Computed values

compound; symmetry; system; theory; remark; result
HfZr5N5; C2/m; interstitial Fe; PBEsol; -; "interstitial iron binding energy -2.78 eV; relaxation volume of one Fe interstitial 9.9 Å³; net cell magnetic moment change ΔM for one added Fe atom 0.00 μ_B"
MgCd2Se2S; Cmc2_1, no. 36; Fe_{i}; r²SCAN+rVV10; may include the filling of a band; interstitial iron binding energy -3.07 eV
ZrTi4N6; Cmcm; interstitial Fe; r²SCAN; -; "interstitial iron binding energy -1.59 eV; relaxation volume of one Fe interstitial 9.3 Å³; net cell magnetic moment change ΔM for one added Fe atom 1.95 μ_B"
Ru2Ge3; Pbcn; interstitial Fe; r²SCAN; for that concentration alone, with the framework broken; interstitial iron binding energy -2.28 eV